{"compound": "O₉Sc₂V₄", "space_group": "P2/c, #13", "system": "(001) surface plane, top layer V, then 3 O and Sc, from the bulk band edges", "method": "r2SCAN+U", "EA [eV]": 3.3}
{"compound": "B2 AlRu", "system": "(110) surface plane, top layer AlRu, then AlRu", "method": "DFT (r2SCAN)", "γ_surf [J m-2]": 2.4}
{"compound": "monoclinic NiO₄W", "system": "(011) surface plane, top layer O, then Ni", "method": "r2SCAN+U", "γ_surf [J m-2]": 1.0}
{"compound": "AlCCr₂", "space_group": "R3m, #160", "system": "(0001) surface plane, top layer Al, then Cr", "method": "DFT (r2SCAN)", "work function [eV]": 4.3}